an isolated pair of neutral Al and Ca atoms, lowest electronic state found, relative to the separate atoms by scalar-relativistic ωB97M-V (remark: not checked against measurements) => interaction potential at an internuclear distance of 1.6 Å 9.419 eV, interaction potential at an internuclear distance of 1.8 Å 5.445 eV, interaction potential at an internuclear distance of 2 Å 2.992 eV, interaction potential at an internuclear distance of 2.2 Å 1.523 eV, interaction potential at an internuclear distance of 2.4 Å 0.721 eV, interaction potential at an internuclear distance of 2.6 Å 0.229 eV
gaseous MoCl2(CO)2, name: dicarbonyldichloromolybdenum by ωB97M-V//ωB97X-D3(BJ) (remark: not checked against measurements) => vertical ionization energy 8.74 eV, AIE 8.30 eV, EA_v 2.33 eV, EA (adiabatic) 2.74 eV, vertical detachment energy of the anion 3.20 eV
one Cu atom on free-standing pristine monolayer 1H-MoTe2 by HSE06+rVV10 on r²SCAN+rVV10 geometries (remark: not checked against measurements) => through-plane migration barrier across the sheet from the deepest site 0.69 eV
gaseous CH2(SiMe3)2, name: bis(trimethylsilyl)methane by ωB97M-V//ωB97X-D3(BJ) => proportion of C 2p character in the vertically ionised molecular orbital 72 %, proportion of Si 3p character in the vertically ionised molecular orbital 18 %, proportion of H 1s character in the vertically ionised molecular orbital 6 %, √⟨r²⟩ of the orbital emptied upon vertical ionization 2.3 angstrom
tetragonal GeO2, F_i center, chemical potentials referenced to the elemental phases by HSE06 (remark: a lower state may be missing; not checked against measurements) => ΔHf (EF = E_VBM + Eg/2) 2.75 eV, equilibrium charge state for a mid-gap Fermi level 1 e, E_f(q = +1, EF = E_VBM) 0.85 eV, E_f(q = -1, EF = E_VBM) 5.92 eV
CoSi2 in No. 225, isolated 1.88 nm thick (110) slab, 10 ML thick by r2SCAN (remark: not checked against measurements) => formation energy per atom relative to the parent bulk crystal at 0 K 0.160 eV atom⁻¹, surface excess energy based on nominal area at 0 K 1.93 J m-2
an extra Bi atom in organosilicate glass (SiCOH) with CH2 as a quarter of its bridges, mean over cells' lowest sites by r2SCAN (remark: not checked against measurements; the glass is a bond-switching model; inside a band) => E(3+/2+) - E_VBM -0.69 eV
N dopant on the O site at the 180° (100) domain wall in orthorhombic Pca2_1 Hf0.5Zr0.5O2, DW with tetragonal motif retained and polar layers lined up, [001] layered cation order, net defect charge -1 e, frac. coords (0.25, 0.75, 0.25) in the nonpolar parent, O site (CN 3), 51 Å² of DW per defect by PBEsol on r²SCAN+rVV10 geometries (remark: not checked against measurements; uncorrected for its images' field, which can attract the wall) => abs(E_domain 1 − E_domain 2) of the defect 0.031 eV
nitrogen-on-oxygen substitutional defect in InGaZnO4 (amorphous), fourfold O site in the pristine host, with Ga at 1.91 Å and In at 2.14, 2.26 and 2.33 Å by HSE06 (relaxed in HSE06) (remark: a learned potential made the glass; not checked against measurements, and a related check on crystals missed; the RPA puts such levels lower in energy; one site in one model) => E_CBM - E(+/-) 1.17 eV
gas-phase dissociative electron attachment e⁻ + TMCTS → C3H13O4Si4⁻ (SMILES C[SiH]1O[SiH]O[SiH](C)O[SiH](C)O1) + CH3, parent molecule: 2,4,6,8-tetramethylcyclotetrasiloxane by PBE0-D3(BJ)//ωB97X-D3(BJ) (remark: not checked against measurements) => thermochemical reaction threshold ΔE(0 K) 2.44 eV
polar orthorhombic ZrO2 (space group 29) with a cation-site Ti fraction of 6.25%, ε_biax = 0%, (111) film, one Zr30Ti2O64 SQS, monodomain, axes: 1 long, 3 along P (P = 0 in fluorite) by r²SCAN+rVV10 (remark: not checked against measurements) => substrate-clamped piezoelectric constant d33,f in the out-of-plane direction -2.29 pm/V
gas-phase ion-pair formation e⁻ + ZnCl(NEtMe) → ZnCl⁻ + NEtMe⁺ (rearranged) + e⁻ by CCSD(T)//ωB97X-D3(BJ) (remark: not checked against measurements) => thermochemical reaction threshold ΔE(0 K) 6.23 eV